GeIn2Te4 (R-3m), sheet, 2 layers / rev-vdW-DF2 / E_vac − E_F: 5.34 eV
orthorhombic LaTh₃Zn₂ intermetallic (Fmm2, no. 42), (110) facet, 4.8 Å slab / r2SCAN / E_vac − E_F: 3.10 eV
rhombohedral calcium barium sulfide (CaBaS₂) (R3̄m, no. 166), (112̄0) facet, 4.2 Å slab / WC / E_vac − E_VBM: 4.49 eV
tetragonal Y₂RhZn intermetallic (P4/mmm, no. 123), point defect Y(Zn)⁰, periodic cell with 32 atoms / PBE / average outward displacement of the defect's nearest neighbors: 0.129 Å / maximum atomic displacement in the host lattice: 0.133 Å